Pt4Pd4Bi (I4/mmm) by MS-PBEl (remark: doubtful: it includes the strain energy of another functional's geometry) → formation enthalpy -0.09 eV/atom
Ni2Si4Ti3 (C2/m) by HSE06 (remark: doubtful: it includes the strain energy of another functional's geometry) → formation enthalpy -0.74 eV/atom
ordered Ta0.75Nb0.25S2 (R-3m) by MACE-MPA-0 (machine-learned potential) (remark: doubtful: it includes the strain energy of another functional's geometry) → formation enthalpy -1.02 eV/atom
CuGaGe (F-43m) by LDA (remark: doubtful: it includes the strain energy of another functional's geometry) → formation enthalpy -0.01 eV/atom